Simulation summary

Q: What does r²SCAN+rVV10 give for the (10-10) surface of NiSc7Br12 in R-3 (ending in Br over Br, Br, Sc, Br, Sc, Br, ScBr and NiSc)?
A: The site-projected magnetic moment of the outermost Sc atoms is 0.02 μB.

Q: What does r²SCAN with HSE06 band edges give for the point defect S_{N} in sodium hydrogen phosphoramidate in P63, no. 173 (at the chemical potentials of the host's decomposition phases)?
A: The defect formation energy at the valence band maximum (q = +1) is -1.50 eV and the defect formation energy at the valence band maximum (q = -1) is 6.76 eV.